Calculated properties

Q: What does r²SCAN with HSE06 band edges give for crystalline HfNbN2 on amorphous Al2O3 (remark: a learned potential made the glass; doubtful)?
A: The hole barrier height is 3.314 eV.

Task: estimate the r²SCAN+rVV10 result for BaMg2Sb2(0001) deposited on LaSeF(0001).
Answer: work of separation (WoS) 0.69 J/m2, smallest cross-interface atomic separation 1.92 angstrom and dipole-induced potential shift at the interface 0.58 eV